DFT results

r2SCAN+U predicts that Bi2CoMnO6 [C2/c] has a B/G of 2.05, a longitudinal sound velocity v$_{L}$ of 4.97 km s⁻¹, a speed of sound (transverse waves) of 2.70 km s⁻¹, a mean sound velocity v$_{m}$ of 3.02 km s⁻¹, a Debye temperature θ$_{D}$ of 393 K and a minimum lattice thermal conductivity κ$_{min}$ of 1.1 W/m-K.
DFT (r2SCAN) predicts that BaAu2O4 [I41/a] has a ⟨q$_{Bader}$⟩(Ba) of 1.64 e, a ⟨q$_{Bader}$⟩(Au) of 1.14 e and a ⟨q$_{Bader}$⟩(O) of -0.98 e.
DFT (r2SCAN) predicts that orthorhombic FePdAu [Cmcm] has a plasma frequency of 6.17 eV, an rms band velocity at the Fermi level of 5.62 ×10⁵ m/s, a ρ$_{0}$ × λ of 9.93 ×10⁻¹⁶ Ω m², a minimum unscreened plasma frequency of 5.79 eV, an ω$_{p}$,max of 6.60 eV and a best-axis ρλ of 7.66 ×10⁻¹⁶ Ω m².
DFT (r2SCAN) predicts that orthorhombic SrLaIn$_{2}$ [Pmmm] has an interband ε$_{2}$ at 3 eV of 7.7 and an interband ε$_{2}$ at 5 eV of 5.2.